amorphous indium-zinc oxide (1:1 In:Zn), O atom (neighbours In at 2.06 Å (which has 5 O), In at 2.14 Å (5 O), In at 2.19 Å (6 O); 3.16 Å from the defect) at an O vacancy (charge 0; the missing O was bonded to 3 In and 1 Zn; nearest metals In at 2.0 Å, In at 2.4 Å, Zn at 2.6 Å, In at 2.8 Å and Zn at 3.4 Å), 1 eV broadening, energy scale calibrated to ZnO's measured peak; r²SCAN with a full core hole (remark: such values missed their lab check; a learned potential made the glass); onset energy of the oxygen K-edge NEXAFS spectrum at the 0.25 Mb level: 530.77 eV; center of gravity of the O K-edge absorption from 528 to 548 eV: 537.92 eV; E_peak (O K-edge XAS, peak 1 of 2): 533.8 eV; position of the 2nd of 2 oxygen K-edge absorption peaks: 537.8 eV